Within r2SCAN+U, LaCrO3 (R-3c) is found to have an equilibrium crystal shape (ECS) elongation of 1, a Wulff shape flatness of 1.04, a fractional area of the dominant set of symmetry-equivalent faces on the Wulff polyhedron of 46 %, a weighted surface energy of the Wulff shape of 1.51 J/m², an energy of formation of a 5 nm nanocrystal of -3.054 eV atom⁻¹ and an equilibrium morphology sphericity of 0.927.
Sr2CuGe2O7 (P-42_1m, tetragonal) was studied in r²SCAN, where its crystal density equals 4.60 g/cm³, its energy above the lowest-energy combination of other phases equals 49 meV per atom and its cohesive energy Ec equals 5.11 eV atom⁻¹.
Ho2PoS2 (Immm, orthorhombic) was studied in HSE06 (remark: 4f levels left out), where its calculated Eg (direct) equals 2.47 eV and its calculated energy gap including spin-orbit interaction equals 1.81 eV.
Hf2Ta3Ge4 (P2_1/c, monoclinic) was studied in r²SCAN, where its calculated band gap equals 0.0 eV.
The (10-10) surface of Nd3CuSnSe7 (P63) was studied in RPBE, where its DFT (RPBE) adsorption energy for H* equals 0.58 eV.
MoSBr (F-43m, cubic) was studied in the study of doping limits (r2SCAN, against HSE06's band edges), where its E_CBM − E_pin for n-type doping equals -0.257 eV and its EF − EV at the p-type doping limit equals -0.45 eV.
BaZn(CO3)2 (R3, rhombohedral) was studied in HSE06, where its calculated Eg (direct) equals 5.67 eV and its calculated energy gap including spin-orbit interaction equals 5.67 eV.
Within r²SCAN, WCr2 (114) (I4/mmm, tetragonal) is found to have an E_vac − EF of 4.0 eV.
BaInBi (Pnma, orthorhombic) was studied in r2SCAN+rVV10, where its crystal density equals 7.10 g/cm³, its energy above the lowest-energy combination of other phases equals 96 meV per atom, its cohesive energy Ec equals 3.19 eV atom⁻¹ and its N(EF) equals 0.22 per eV per atom.
Within G₀W₀@r2SCAN, Cu2CdO4 (I4_1/a, tetragonal) is found to have a calculated Eg (G0W0) of 1.42 eV.
defect chalcopyrite zinc selenogallate (I-4, tetragonal) (face: (1 0 2)) was studied in a search for surface states (r2SCAN), where its calculated portion of the bandgap spanned by surface states equals 0.59 eV, its calculated intrusion of filled surface bands into the bulk gap equals 0.59 eV and its calculated energy depth to which empty surface states extend into the bandgap equals 0.00 eV.
The (110) surface of inverse trirutile Cr2WO6 (P42/mnm) was studied in band alignment (HSE06, as a correction to r2SCAN), where its HSE06 conduction band offset relative to GaAs equals -1.20 eV, its HSE06 hole injection barrier from GaAs equals 2.67 eV and its HSE06 limiting barrier height from GaAs at the most stable surface equals -1.20 eV.
Within r2SCAN+rVV10, alpha-MoO3 (Pnma) is found to have a bulk modulus B of 61 GPa.
Within GGA-PBEsol, LaRh2Ga2 (P4/nmm, tetragonal) is found to have a net spin moment of 0.0 Bohr magnetons per atom.
Mn5PdS8 (C2/m) was studied in r²SCAN (remark: the magnetic order is undecided), where its largest atomic magnetic moment equals 3.91 μ_B, its magnetic polarization J equals 0.00 T, its Fermi-level spin polarization magnitude equals 0.00 % and its energy of the lowest non-ferromagnetic order relative to the ferromagnetic state equals -45 meV per magnetic atom.
ordered Mg0.4Cd0.2Zn0.4Te (I-4m2, tetragonal) was studied in r2SCAN+rVV10, where its net spin moment equals 0.0 Bohr magnetons per atom.
MnCu4Sn (F-43m, cubic) was studied in r²SCAN, where its crystal density equals 8.56 g/cm³, its energy above the lowest-energy combination of other phases equals 5 meV per atom, its cohesive energy Ec equals 3.72 eV atom⁻¹ and its N(EF) equals 0.15 per eV per atom.
Cu8Mg16In7MoSe32 (P1) was studied in r2SCAN+rVV10, where its bulk modulus B equals 53 GPa.
Pd12PtCu6 (R-3, rhombohedral) was studied in r²SCAN, where its net spin moment equals 0.0 Bohr magnetons per atom.
Within r²SCAN, C15 LaMg2 (Fd-3m, cubic) is found to have a bulk modulus B of 37 GPa.
Fe3Co4Ge2 (P-3m1) (elements: metals) was studied in r²SCAN, where its formation energy of the most stable exchange antisite pair equals -0.13 eV.
Measurements on MgGeO3 (C2/c) find a bulk modulus of 127 GPa (high-clinoenstatite, powder, 298 K, Birch-Murnaghan fit with K' fixed at 4, high-pressure XRD). clinoenstatite-type magnesium metagermanate was studied in r2SCAN+rVV10, where its bulk modulus B equals 133 GPa.
Within HSE06, CuPt-ordered Ga0.5Al0.5As is found to have a calculated band gap of 1.8 eV.
TiAl3-type TaGa3 was studied in r²SCAN, where its formation energy from the elements equals -0.2 eV atom⁻¹.